{"formula": "HfZrSe2Te2", "sg": "P3m1", "case": "neutral Zr vacancy (site 1 of 2), 48-atom cell, from the pure elements", "xc": "rVV10", "remark": "doubtful: the cell, or its vacuum, may be too small for this result", "defect formation energy [eV]": 4.60}
{"formula": "Zr2TiNi4Si4", "sg": "#44", "xc": "r2SCAN", "ΔH_mix relative to Ti3Ni4Si4 (Immm) and Zr3Ni4Si4 (Immm) [meV per atom]": -4.149}
{"formula": "TaSn2S4Se2", "sg": "#1", "xc": "HSE06+D3(BJ)", "average DOS within approximately ±0.4 eV of the Fermi level [states/eV per atom]": 0.150}
{"formula": "NiAu2In", "sg": "I4/mmm", "case": "(100) surface, 6.1 Å film", "xc": "r2SCAN", "vacuum work function [eV]": 4.78}
{"formula": "RuSn2", "sg": "#140", "xc": "OFR2", "average DOS within approximately ±0.4 eV of the Fermi level [states/eV per atom]": 0.655}
{"formula": "TaMoTe4", "sg": "#31", "xc": "r2SCAN+D3(BJ)", "a-axis length [Å]": 3.540, "lattice parameter b [Å]": 6.493, "c-axis lattice parameter [Å]": 13.49, "D_calc [g/cm3]": 8.432, "average nearest-neighbor distance [Å]": 2.759, "mean interlayer d-spacing [Å]": 6.745}
{"formula": "TiNi3Si4", "sg": "Pm", "case": "neutral Si vacancy (site 4 of 4), 32-atom cell, from the pure elements", "xc": "r2SCAN", "defect formation energy [eV]": 1.33}
{"formula": "Pb3Sn3S4Se2", "sg": "Cm", "xc": "PBEsol", "a-axis length [Å]": 7.212, "lattice parameter b [Å]": 4.164, "c-axis lattice parameter [Å]": 20.40, "D_calc [g/cm3]": 6.852, "average nearest-neighbor distance [Å]": 2.918, "average bond length from Se to its 6 closest atoms [Å]": 2.984}
{"formula": "Ag8Al (001) surface", "sg": "#139", "case": "slab thickness = 8.1 Å", "xc": "optB88-vdW", "vacuum work function [eV]": 4.34}
{"formula": "LaFeSi3", "sg": "#107", "case": "neutral iron self-interstitial, cell size N_atoms = 25", "xc": "HISS", "remark": "doubtful: the average over energy may be far from the value at the Fermi level itself, and can even change the other way", "average DOS within approximately ±0.4 eV of the Fermi level [states/eV per atom]": 0.274}
{"formula": "La3TiPd12", "sg": "#123", "case": "strontium dopant on a lanthanum site (site 1 of 2), 1 out of 6", "xc": "WC", "remark": "doubtful: it includes the strain energy of another functional's geometry", "substitution energy E_sub [eV]": 1.44}
{"formula": "CaNi4Si2", "sg": "I4/mcm", "case": "(101) surface, 12.7 Å film", "xc": "PBEsol", "vacuum work function [eV]": 3.89}
{"formula": "Mo3Si4", "sg": "#139", "case": "neutral molybdenum-on-silicon antisite (10-fold site), cell size N_atoms = 35", "xc": "r2SCAN+SOC", "average DOS within approximately ±0.4 eV of the Fermi level [states/eV per atom]": 0.302}
{"formula": "TaWC", "sg": "#164", "xc": "r2SCAN+SOC", "average DOS within approximately ±0.4 eV of the Fermi level [states/eV per atom]": 0.334}
{"formula": "Fe7PtNi6", "sg": "P4/mmm", "xc": "HSE06", "remark": "doubtful: it relaxed to a cell whose proportions differ from the given one's by over 8%", "ΔH_f [eV/atom]": -0.25}
{"formula": "HfRh2Zn", "sg": "#123", "case": "neutral missing rhodium atom, cell size N_atoms = 32", "xc": "r2SCAN", "average DOS within approximately ±0.4 eV of the Fermi level [states/eV per atom]": 0.307}
{"formula": "ScSb (scandium antimonide)", "sg": "#194", "case": "neutral antimony self-interstitial, Sb-rich limit, 32-atom supercell", "xc": "r2SCAN", "defect formation energy [eV]": 2.71}
{"formula": "Sc2HfZn6 (10-10) surface", "sg": "#191", "case": "slab thickness = 6.4 Å", "xc": "optB88-vdW", "average DOS within approximately ±0.2 eV of the Fermi level [states/eV per atom]": 1.123}
{"formula": "TiPt", "case": "(110) surface slab, thickness of about 8 Å, with substitution of the outermost Pt by Ni", "xc": "HSE06", "average DOS within approximately ±0.2 eV of the Fermi level [states/eV per atom]": 0.442}
{"formula": "Ba2RhNi", "sg": "R3m", "xc": "BEEF-vdW", "magnetization M [μB per atom]": 0.16}
{"formula": "Hf2N (dihafnium nitride)", "sg": "#58", "xc": "HSE12s", "average DOS within approximately ±0.4 eV of the Fermi level [states/eV per atom]": 0.353}
{"formula": "Pd3Ag2Sn (010) surface", "sg": "#65", "case": "slab thickness = 18.4 Å", "xc": "r2SCAN+SOC", "surface energy [J/m^2]": 1.25}
{"formula": "SnSi3C2Ge2", "sg": "#156", "case": "neutral missing carbon atom (site 1 of 4), 48-atom cell, chemical potentials of the pure elements", "xc": "PBEsol", "defect formation energy [eV]": -0.15}
{"formula": "ScHfIrRh", "sg": "#216", "case": "nickel dopant on a rhodium site, 1 out of 8", "xc": "r2SCAN+rVV10", "substitution energy E_sub [eV]": 1.00}